Computed values

Compound & Symmetry & System & Theory & Result \\
\hline
Föppl-structure LiO & - & neutral interstitial Li (Li_i), supercell of 32 atoms, under oxygen-rich conditions & PBEsol+D3(BJ) & E_f 2.88 eV \\
(001)-oriented LiGaO2 surface & No. 141 & thickness t = 10.7 Å & PBEsol & ionization energy 5.62 eV \\
IrO2 & P42/mnm & neutral O interstitial, 24-atom cell & LDA & density of states within about 0.4 eV of the Fermi energy 0.459 states/eV per atom \\
(110)-oriented NaCl-type BaTe surface & - & thickness t = 12.5 Å & PBEsol & calculated direct band gap 1.198 eV \\
InGaNSb & No. 156 & - & MACE-MPA-0 (machine-learned potential) & G_VRH 19.99 GPa; VRH-averaged elastic modulus E 53.54 GPa; elastic constant C11 73.89 GPa; elastic constant C12 41.32 GPa; elastic constant C13 40.68 GPa; elastic constant C33 113.6 GPa \\
Ti3Sb & No. 223 & - & BLYP & density of states within about 0.4 eV of the Fermi energy 1.493 states/eV per atom \\
PdAuSn2 & No. 164 & - & PBE & V/N 22.1 Å³ per atom \\
Li2CaSiO4 & No. 121 & - & HSE06 & calculated widest DOS gap near the Fermi level EF 7.228 eV; calculated electronic gap between occupied and empty levels 7.228 eV \\